TASK predicts that an H interstitial defect near the Al2SiO5–GaN(0001) interface (a-Al2SiO5 on N-face GaN(000-1), interface 2, 2.8 Å into the a-Al2SiO5, 1 O neighbours for q = +1, 1 Al for q = -1) (remark: one site in one model; one charge is only metastable; the same calculation in HSE06 missed its lab check) has a defect transition level (+1/0) above E_V of GaN of 4.40 eV.